Computed values

According to r²SCAN+rVV10, a surface O atom (bonded to 2 H and Zn; donating 2 H bonds to O; 0.6 Å above the adsorbate-free surface's top heavy atom) beside reacted SiH4 (split into SiH3 (on O) and H (on Zn)) on hydroxylated wurtzite ZnO(0001) with a bridging OH density of 5.6 × 10¹⁴ cm⁻² (θ = 0.92 nm⁻²) (remark: the slab has an unscreened polarization field; other products may be lower) has a shortest O-H bond distance of 0.99 Å, a longest O–H bond length of 1.01 Å, a bond distance R(O–Zn) of 2.02 Å and a H-to-acceptor separation in the shortest hydrogen bond donated to oxygen of 1.60 Å.